Formula & Space group & Method & Net moment [μB/atom] \\
\hline
RuSb & #62 & r²SCAN+rVV10 & 0.00 \\
Zn3Rh2Ba & #191 & r²SCAN+rVV10 & 0.00 \\
TiPt7Sr8Te8O48 & #149 & r²SCANh & 0.00 \\
BiGa31O48 & P1 & r²SCANh & 0.00 \\
La5Sb4I & #71 & r²SCAN+rVV10 & 0.00 \\
U5O4S5 & #139 & DFT-PBEsol & 0.79 \\
Y3ScO6 & R-3 & r²SCAN+rVV10 & 0.00 \\
BiAl7Cu24 & #44 & DFT (r2SCAN) & 0.00 \\